LDA run on Co3AlFe2 (P-3m1, no. 164) (remark: doubtful: it includes the strain energy of another functional's geometry) finished: mixing enthalpy with respect to Pm-3m CoAl and Pm-3m CoFe = -12.63 meV atom⁻¹